Calculated properties

| crystal | system | method | remark | result |
|---|---|---|---|---|
| the gas-phase oxidative addition Pt(PF3)3 + HCl → PtHCl(PF3)3 | - | ωB97X-D3(BJ) | the path may end in a higher isomer of the product | Hirshfeld charge at the Pt center of the product 0.12 e |
| gas-phase reaction between PtCl2(CO)2 and SiCl2 yielding the insertion product Pt(SiCl3)Cl(CO)2 | - | ωB97X-D3(BJ) | - | Hirshfeld charge at the Pt center of the product 0.21 e; Hirshfeld charge at the Si center of the product 0.19 e |
| gas-phase oxidative addition Pt(CH3)2(cod) + SiH4 → PtH(SiH3)(CH3)2(cod) | cod: 1,5-cyclooctadiene | ωB97X-D3(BJ) | a species has a lower, rearranged form | Hirshfeld charge at the Pt center of the product 0.38 e |
| gas-phase oxidative-addition pathway from Pt(PF$_3$)$_3$ + Si$_2$H$_6$ to Pt(SiH$_3$)$_2$(PF$_3$)$_3$ | - | ωB97X-D3(BJ) | the path may end in a higher isomer of the product | Hirshfeld charge at the Pt center of the product 0.05 e |